* Na8VP4 (space group Fd-3m): PBE enthalpy of formation -0.41 eV per atom
* CsHf$_2$LuO$_6$ (space group Pmm2): MACE-MPA-0 (machine-learned potential) enthalpy of formation -3.33 eV per atom
* AgPd6AuSn4 (space group P-3m1): LDA (remark: doubtful: it includes the strain energy of another functional's geometry) enthalpy of formation -0.39 eV per atom
* calcium orthostannate (Ca$_2$SnO$_4$) (space group Pbam): MACE-MPA-0 (machine-learned potential) enthalpy of formation -2.64 eV per atom
* Gd4NiGa12 (space group Im-3m): PBE+U enthalpy of formation -0.55 eV per atom
* Pb3Si (space group P3m1): LAK enthalpy of formation 0.37 eV per atom
* SnPtTe4 (space group C2/m): PBE (remark: doubtful: it includes the strain energy of another functional's geometry) enthalpy of formation -0.22 eV per atom
* In2TeN (space group Ama2): LDA enthalpy of formation 0.24 eV per atom
* yttrium niobate (YNbO$_4$) (space group I-4m2): PBE (remark: doubtful: it includes the strain energy of another functional's geometry) enthalpy of formation -3.10 eV per atom
* Er$_4$GeNi (space group P4/mcc): PBE enthalpy of formation -0.42 eV per atom
* Al$_2$C$_3$Ta$_5$ (space group R-3m): PET-OMat-S (machine-learned potential) enthalpy of formation -0.58 eV per atom
* CN$_4$Ta$_2$V$_3$ (space group P3m1): PET-OMat-S (machine-learned potential) enthalpy of formation -0.99 eV per atom
* AsMnPV (space group P3m1): SevenNet-l3i5 (machine-learned potential) enthalpy of formation -0.50 eV per atom
* ReVS₂Se₂ (space group P6̄m2): optB88-vdW (remark: doubtful: it includes the strain energy of another functional's geometry) enthalpy of formation -0.58 eV per atom
* ordered Hg$_{0.5}$Zn$_{0.5}$Se$_{0.5}$Te$_{0.5}$ (space group Pmm2): PBE+D3(BJ) enthalpy of formation -0.12 eV per atom
* ordered Ba$_{0.5}$Sr$_{0.5}$GeS$_3$ (space group P-6m2): vdW-DF (remark: doubtful: it includes the strain energy of another functional's geometry) enthalpy of formation -1.03 eV per atom
* Fe$_4$NbZr (space group P-3m1): PBE enthalpy of formation -0.19 eV per atom
* CGeSn$_2$ (space group P-4m2): PET-OMAD-S (machine-learned potential) enthalpy of formation 0.59 eV per atom
* In$_3$RbSe$_2$ (space group P6/mmm): PBE enthalpy of formation -0.33 eV per atom
* BiPSr$_3$ (space group P-6m2): PET-OMat-S (machine-learned potential) enthalpy of formation -0.77 eV per atom
* Ga$_2$Ge$_2$Te$_5$ (space group P-3m1): r2SCAN (remark: doubtful: it includes the strain energy of another functional's geometry) enthalpy of formation -0.13 eV per atom
* ordered Mg$_{0.5}$Hg$_{0.5}$Se$_{0.5}$Te$_{0.5}$ (space group R3m): PBE+D3 enthalpy of formation -0.66 eV per atom
* NbCu5 (space group P6322): PET-MAD-S 1.6 (machine-learned potential) enthalpy of formation 0.15 eV per atom
* LiAgF2 (space group Pmn21): PBEsol enthalpy of formation -1.89 eV per atom